Simulation summary

When GdIn3 in Pm-3m is calculated with r2SCAN (remark: in its own antiferromagnetic order), the net magnetic moment is 0.00 μB/atom.